Simulation summary

| Compound | System | Method | Remark | Energetically favored charge state with the Fermi level at the top of the valence band of amorphous In2O3 [e] | Stable charge q with the Fermi energy at the amorphous In2O3 conduction-band edge [e] |
|---|---|---|---|---|---|
| O-deficient site (V_O) with added N close to the a-HfO2/a-In2O3 interface | a-HfO2 side of interface 1, d = 1.0 Å | TASK | one site in one model; shallow levels aren't counted; includes a wider rearrangement of the stack | 4 | -1 |